formula  system  theory  remark  IR intensity per cell with the field normal to the surface [km/mol]
α-cristobalite SiO<sub>2</sub>(101) with a single-silanol density of 4.9 nm⁻²  band of the bend of OH bonded to Si (mixed with the Si-O stretch of OH bonded to Si; the lower in wavenumber of 2 such; one mode per cell) at the reacting site before the step O-HfCl3* + NH3 → O-HfCl2(NH2)* + HCl (earlier: HfCl4 binds at O-H and loses Cl as HCl), simulation cell of 1.6 nm²  GGA-PBEsol  not checked against measurements  85